When H in an interstitial position (H_i) in LaSe2 in P21/c (growth conditions giving the lowest defect formation energy) is calculated with r2SCAN+rVV10 with HSE06 band edges, the formation energy with Fermi level at valence band top (charge +1) is 1.38 eV and the formation energy with Fermi level at valence band top (charge -1) is 2.47 eV.
When Pm substituting for Zn (PmZn) in Be2ZnS3 in Fdd2 (growth conditions giving the lowest defect formation energy) is calculated with r2SCAN with HSE06 band edges (remark: further charges may be stable), the formation energy with Fermi level at valence band top (charge +1) is 0.40 eV, the formation energy with Fermi level at valence band top (charge 0) is 3.60 eV, the formation energy with Fermi level at valence band top (charge -1) is 7.90 eV and the formation energy with Fermi level at valence band top (charge -2) is 12.37 eV.